DFT results

Within r2SCAN+SOC, Al1 Lu1 Pt2 in #225 is found to have a density of states within about 0.2 eV of the Fermi energy of 0.409 states/eV per atom and a ⟨vF⟩ of 8.002 10⁵ m/s.

Within GGA-PBEsol, TiCrP in P-62m (+2.4% biaxial strain in the (0001) plane) is found to have a density of states within about 0.2 eV of the Fermi energy of 0.506 states/eV per atom, a strain energy Es of 18.39 meV per atom and an avg. in-plane stress (+ = tension) of 9.747 GPa.

Within HSE, Fe4 Ni1 Pt4 in #139 (pressure: 8 GPa) is found to have a density of states within about 0.2 eV of the Fermi energy of 0.409 states/eV per atom, a spin polarization around the Fermi energy of -44.74 % and a largest local magnetic moment (spin contribution) of 3.434 μ_B.

Within r2SCAN+rVV10, TiMo2S6 in P-31m is found to have a density of states within about 0.2 eV of the Fermi energy of 0.472 states/eV per atom.

Ba1 Ir1 K2 O5 in #71 (+0.5% (001) biaxial strain) was studied in GGA-PBEsol, where its density of states within about 0.2 eV of the Fermi energy equals 0.725 states/eV per atom, its strain energy Es equals 0.435 meV per atom and its avg. in-plane stress (+ = tension) equals 1.118 GPa.

Within LDA+SOC, Np in Im-3m is found to have a density of states within about 0.2 eV of the Fermi energy of 3.491 states/eV per atom and a ⟨vF⟩ of 2.523 10⁵ m/s.

Within r²SCAN, Ir1 Re3 in #221 (-1% (001) biaxial strain) is found to have a density of states within about 0.2 eV of the Fermi energy of 0.699 states/eV per atom, a ⟨vF⟩ of 5.785 10⁵ m/s, a strain energy Es of 5.147 meV per atom and an avg. in-plane stress (+ = tension) of -5.906 GPa.

Within r²SCAN, As1 In4 N1 Sb2 in #156 is found to have a density of states within about 0.2 eV of the Fermi energy of 0.185 states/eV per atom.

Co3 Fe2 Mn1 Ni2 in #115 was studied in GGA-PBEsol (remark: not the ground state), where its density of states within about 0.2 eV of the Fermi energy equals 1.131 states/eV per atom, its spin polarization around the Fermi energy equals -2.04 %, its largest local magnetic moment (spin contribution) equals 2.217 μ_B, its magnetocrystalline anisotropy energy (positive for an easy axis) equals 0.015 meV per atom, its E_MCA/V (easy axis positive) equals 0.230 MJ/m³ and its atomic orbital magnetic moment (most magnetic element) equals 0.047 μ_B.

Within BLYP, Y2AuPd3 in P4mm (+1% uniaxial strain along [100]) (remark: doubtful) is found to have a density of states within about 0.2 eV of the Fermi energy of 0.400 states/eV per atom.

TiAg in I41/amd was studied in HSE, where its density of states within about 0.2 eV of the Fermi energy equals 0.432 states/eV per atom, its spin polarization around the Fermi energy equals -9.41 % and its largest local magnetic moment (spin contribution) equals 1.597 μ_B.

Within SCAN+rVV10, plutonium dioxide in #141 (remark: doubtful) is found to have a density of states within about 0.2 eV of the Fermi energy of 0.849 states/eV per atom and a spin polarization around the Fermi energy of 100 %.

Within r²SCAN, Rh2 Ru1 Sn3 U3 in #174 (+1.5% (0001) biaxial strain) (remark: doubtful) is found to have a density of states within about 0.2 eV of the Fermi energy of 0.858 states/eV per atom, a spin polarization around the Fermi energy of 55.94 %, a largest local magnetic moment (spin contribution) of 2.127 μ_B, a strain energy Es of 4.476 meV per atom and an avg. in-plane stress (+ = tension) of 2.324 GPa.

Within GGA-PBEsol, Co5 Ni3 in #65 (uniaxial ε_[100] = +2.25%, ε⊥ = 0) is found to have a density of states within about 0.2 eV of the Fermi energy of 1.132 states/eV per atom, a spin polarization around the Fermi energy of -73.61 %, a largest local magnetic moment (spin contribution) of 1.670 μ_B, a strain energy Es of 4.960 meV per atom and a uniaxial stress σ (positive in tension) of 6.702 GPa.

Hf2 S5 Sn1 Te1 in #156 (+1.5% (0001) biaxial strain) was studied in r2SCAN+D3(BJ) (remark: doubtful: the average over energy may be far from the value at the Fermi level itself, and can even change the other way), where its density of states within about 0.2 eV of the Fermi energy equals 0.096 states/eV per atom.

cubic Laves phase CaPd2 was studied in GGA-PBEsol, where its density of states within about 0.2 eV of the Fermi energy equals 0.579 states/eV per atom.

Within GGA-PBEsol, Ir3 Si1 in #225 is found to have a density of states within about 0.2 eV of the Fermi energy of 1.564 states/eV per atom and a ⟨vF⟩ of 2.135 10⁵ m/s.

Hf4MnCu in P4/mmm was studied in HSE (remark: doubtful: the run may have ended in a false, metastable or unconverged electronic or spin state), where its density of states within about 0.2 eV of the Fermi energy equals 0.529 states/eV per atom and its largest local magnetic moment (spin contribution) equals 0.027 μ_B.

Within BEEF-vdW, ZnP2 in R3m (+1% biaxial strain in the (11-20) plane, other dimensions held) is found to have a density of states within about 0.2 eV of the Fermi energy of 0.361 states/eV per atom and a ⟨vF⟩ of 8.534 10⁵ m/s.

Within r2SCAN+SOC, Bi2 Hf6 Zn1 in #189 is found to have a density of states within about 0.2 eV of the Fermi energy of 0.431 states/eV per atom.

Ag2 Cu3 Ru1 in #156 was studied in r²SCAN, where its density of states within about 0.2 eV of the Fermi energy equals 0.464 states/eV per atom and its spin polarization around the Fermi energy equals -4.29 %.

Within r²SCAN, Pt3 Sb4 Sr2 Zr1 in #115 (+2.4% (001) biaxial strain) is found to have a density of states within about 0.2 eV of the Fermi energy of 0.406 states/eV per atom and an avg. in-plane stress (+ = tension) of 2.119 GPa.

Within r2SCAN+rVV10, Cr6 Ga1 P1 in #200 is found to have a density of states within about 0.2 eV of the Fermi energy of 0.616 states/eV per atom.

Within optPBE-vdW, Ni1 O2 Pr1 in #123 is found to have a density of states within about 0.2 eV of the Fermi energy of 1.736 states/eV per atom, a ⟨vF⟩ of 0.988 10⁵ m/s, a spin polarization around the Fermi energy of 85.70 % and a largest local magnetic moment (spin contribution) of 1.970 μ_B.

Al5 Cu4 Mn1 in #123 (-1.5% (100) biaxial strain) was studied in GAM (remark: doubtful), where its density of states within about 0.2 eV of the Fermi energy equals 0.331 states/eV per atom.

Ni1 Sb1 Sn1 in #166 (ε_biax = -1.5% in the (0001) plane, all other strains zero) was studied in GGA-PBEsol, where its density of states within about 0.2 eV of the Fermi energy equals 0.511 states/eV per atom, its strain energy Es equals 5.969 meV per atom and its avg. in-plane stress (+ = tension) equals -3.206 GPa.

Hf1 O6 Sr1 Ti2 in #123 (pressure: 2 GPa) was studied in r2SCAN+rVV10, where its density of states within about 0.2 eV of the Fermi energy equals 0.461 states/eV per atom.

Co1 Pt5 in #12 (pressure: 16 GPa) was studied in HSE, where its density of states within about 0.2 eV of the Fermi energy equals 0.564 states/eV per atom, its spin polarization around the Fermi energy equals -5.53 % and its largest local magnetic moment (spin contribution) equals 2.443 μ_B.

Within GGA-PBEsol, ordered Nb0.3Ta0.7 in #12 is found to have a density of states within about 0.2 eV of the Fermi energy of 1.344 states/eV per atom.

Co1 Cu1 S2 Y4 in #38 (+3% (001) biaxial strain) was studied in WC, where its density of states within about 0.2 eV of the Fermi energy equals 0.621 states/eV per atom, its strain energy Es equals 20.52 meV per atom and its avg. in-plane stress (+ = tension) equals 4.966 GPa.

S2 Sn3 Te4 in #156 (under uniaxial strain of +4.5% in the [11-20] direction) was studied in mBEEF, where its density of states within about 0.2 eV of the Fermi energy equals 0.427 states/eV per atom.

Na2IrF6 in P-31m (at 15 GPa) was studied in DFT-LDA (remark: doubtful: it relaxed to a cell whose proportions differ from the given one's by over 8%), where its density of states within about 0.2 eV of the Fermi energy equals 0.735 states/eV per atom, its spin polarization around the Fermi energy equals -82.12 % and its largest local magnetic moment (spin contribution) equals 0.571 μ_B.